Formula & Space group & Theory & Result & experiment \\
\hline
KSrRu4P4 & Cmmm & r2SCAN & mass density 5.74 g/cm³; energy relative to competing phases 2 meV/atom; cohesive energy of the solid 5.03 eV atom⁻¹; DOS at EF 0.31 per eV per atom & - \\
ZrTiTe6 & Pm & r²SCAN+rVV10 & mass density 6.61 g/cm³; energy relative to competing phases 34 meV/atom; cohesive energy of the solid 3.94 eV atom⁻¹; DOS at EF 0.26 per eV per atom & - \\
calcium amide & I41/amd & r2SCAN & mass density 1.75 g/cm³; energy relative to competing phases -87 meV/atom; cohesive energy of the solid 3.68 eV atom⁻¹ & density = 1.74 g/cm³ (anatase type, pycnometry) \\
NaInI2 & R-3m & r2SCAN & mass density 4.24 g/cm³; energy relative to competing phases 31 meV/atom; cohesive energy of the solid 2.48 eV atom⁻¹ & - \\